Compound  Symmetry  Case  Method  Remark  Result
3R-MoS2  R3m  Zn on Mo's site  DD-RSH-CAM  -  minimum Zn–S interatomic distance in charge state 0 2.47 Å; magnitude of the Zn displacement from its lattice site for defect charge 0 0.06 Å; minimum Zn–S interatomic distance in charge state -1 2.46 Å; magnitude of the Zn displacement from its lattice site for defect charge -1 0.03 Å; minimum Zn–S interatomic distance in charge state -2 2.46 Å; magnitude of the Zn displacement from its lattice site for defect charge -2 0.05 Å
wurtzite CdS  P63mc  interstitial Zn  r²SCAN+rVV10  this charge state isn't settled  minimum Zn–S interatomic distance in charge state +1 2.49 Å